Simulation summary

With r2SCAN, we obtain for As_Zr in m-zirconium oxide (net charge +1 e) a net Bader charge of one zirconium atom located 3.4 Å from the centre of the defect of 2.66 e, a net Bader charge of one zirconium atom located 3.5 Å from the centre of the defect of 2.65 e, a net Bader charge of one oxygen atom located 3.5 Å from the centre of the defect of -1.29 e, a 2-atom average of the Zr net atomic charge (Bader) at 3.6 Å from the defect center of 2.67 e, a net Bader charge of one oxygen atom located 3.7 Å from the centre of the defect of -1.36 e and a net Bader charge of one zirconium atom located 3.9 Å from the centre of the defect of 2.67 e.